DFT results

GaAl<sub>4</sub>N<sub>2</sub>As<sub>3</sub> [#160], (0001)-plane biaxial strain: +1.5% | DFT-r2SCAN | lowest optical phonon at the zone centre (negative if imaginary) 52.23 cm⁻¹
CaZnGa<sub>2</sub>Al [#119], +3% biaxial strain parallel to (001), zero out-of-plane strain | HISS | calculated band gap 0.00 eV
Au6TaNbS8 [P-4m2] | BLYP | formation energy -0.39 eV/atom
Cd3MgS2Te2 [R3m] | DFT-HSE06 | calculated band gap 1.00 eV